DFT results

Compound, Symmetry, Method, Result
Y₃Cu₂Zn₄, No. 12, r²SCAN, Drude plasma energy ħΩ_p 4.62 eV; rms band velocity at the Fermi level 4.48 ×10⁵ m/s; resistivity–mean free path product (ρλ) 11.5 ×10⁻¹⁶ Ω m²; minimum plasma frequency 4.22 eV; maximum plasma frequency 5.07 eV; ρλ product along the best axis 10.5 ×10⁻¹⁶ Ω m²
MgHfPdAu, F-43m, r²SCAN, Drude plasma energy ħΩ_p 5.99 eV; rms band velocity at the Fermi level 6.96 ×10⁵ m/s; resistivity–mean free path product (ρλ) 9.81 ×10⁻¹⁶ Ω m²
Rh₃Pt₄Cu₂, No. 12, r²SCAN, Drude plasma energy ħΩ_p 3.68 eV; rms band velocity at the Fermi level 2.52 ×10⁵ m/s; resistivity–mean free path product (ρλ) 10.7 ×10⁻¹⁶ Ω m²; minimum plasma frequency 2.75 eV; maximum plasma frequency 4.30 eV; ρλ product along the best axis 8.80 ×10⁻¹⁶ Ω m²
Ti₄Ni₃Zn₂, No. 12, r²SCAN, Drude plasma energy ħΩ_p 2.79 eV; rms band velocity at the Fermi level 2.25 ×10⁵ m/s; resistivity–mean free path product (ρλ) 15.7 ×10⁻¹⁶ Ω m²; minimum plasma frequency 2.42 eV; maximum plasma frequency 3.20 eV; ρλ product along the best axis 12.7 ×10⁻¹⁶ Ω m²
Hf₂Zr₄In₃N₃, No. 15, r²SCAN, Drude plasma energy ħΩ_p 3.42 eV; rms band velocity at the Fermi level 4.47 ×10⁵ m/s; resistivity–mean free path product (ρλ) 19.9 ×10⁻¹⁶ Ω m²; minimum plasma frequency 3.29 eV; maximum plasma frequency 3.49 eV; ρλ product along the best axis 18.8 ×10⁻¹⁶ Ω m²
LaBi₃, No. 139, r2SCAN+rVV10, Drude plasma energy ħΩ_p 6.33 eV; rms band velocity at the Fermi level 8.54 ×10⁵ m/s; resistivity–mean free path product (ρλ) 11.5 ×10⁻¹⁶ Ω m²; minimum plasma frequency 5.21 eV; maximum plasma frequency 6.82 eV; ρλ product along the best axis 10.5 ×10⁻¹⁶ Ω m²
Ir₄PdIn₅, No. 123, r²SCAN, Drude plasma energy ħΩ_p 5.69 eV; rms band velocity at the Fermi level 8.17 ×10⁵ m/s; resistivity–mean free path product (ρλ) 14.5 ×10⁻¹⁶ Ω m²; minimum plasma frequency 5.39 eV; maximum plasma frequency 6.26 eV; ρλ product along the best axis 12.9 ×10⁻¹⁶ Ω m²
CaMgIr₄, No. 216, r²SCAN, Drude plasma energy ħΩ_p 3.98 eV; rms band velocity at the Fermi level 4.46 ×10⁵ m/s; resistivity–mean free path product (ρλ) 15.4 ×10⁻¹⁶ Ω m²; spin polarization of the current 35 %
Cu₆Au₂Al, No. 12, r²SCAN, Drude plasma energy ħΩ_p 7.14 eV; rms band velocity at the Fermi level 9.96 ×10⁵ m/s; resistivity–mean free path product (ρλ) 10.0 ×10⁻¹⁶ Ω m²; minimum plasma frequency 6.58 eV; maximum plasma frequency 7.52 eV; ρλ product along the best axis 8.82 ×10⁻¹⁶ Ω m²
LaCu₄AsP₂, No. 129, r²SCAN, Drude plasma energy ħΩ_p 2.93 eV; rms band velocity at the Fermi level 5.86 ×10⁵ m/s; resistivity–mean free path product (ρλ) 35.0 ×10⁻¹⁶ Ω m²; minimum plasma frequency 2.64 eV; maximum plasma frequency 3.07 eV; ρλ product along the best axis 33.0 ×10⁻¹⁶ Ω m²
V₆InSi, No. 200, r²SCAN, Drude plasma energy ħΩ_p 2.08 eV; rms band velocity at the Fermi level 1.29 ×10⁵ m/s; resistivity–mean free path product (ρλ) 16.8 ×10⁻¹⁶ Ω m²
Ba₂Au₂Ge, No. 12, r²SCAN, Drude plasma energy ħΩ_p 2.08 eV; rms band velocity at the Fermi level 3.82 ×10⁵ m/s; resistivity–mean free path product (ρλ) 46.4 ×10⁻¹⁶ Ω m²; minimum plasma frequency 1.04 eV; maximum plasma frequency 2.87 eV; ρλ product along the best axis 25.2 ×10⁻¹⁶ Ω m²